Computed values

monoclinic LaBi2O3N (P21/m, monoclinic) was studied in r2SCAN+rVV10, where its bulk modulus K equals 64 GPa.

tetragonal Nb2O3 (P4/mmm, tetragonal) was studied in r²SCAN, where its bulk modulus K equals 198 GPa.

Within LDA, rhombohedral ScHfN (R3m, rhombohedral) is found to have a bulk modulus K of 154 GPa.

Within r²SCAN, TiAg2Al5 (Pmma) is found to have a bulk modulus K of 109 GPa.